When the band of the torsion of OH bonded to Hf (one mode per cell) at the reacting site before the step Hf-O-H* + GaMe3 → Hf-O-GaMe2* + CH4 (earlier: HfCl4 binds at O-H and loses Cl as HCl, then H2O replaces the grafted group's Cl with OH, releasing HCl (three times)) on α-cristobalite SiO2(101) with 4.9 single silanols per nm² (1.6 nm² cell) is calculated with r2SCAN+rVV10 (remark: such values missed their lab check in r2SCAN+rVV10; less sure, as it couples to atoms that were held), the wave number (harmonic) is 429 cm-1 and the harmonic frequency of the deuterated isotopologue (D replacing H) is 328 cm-1.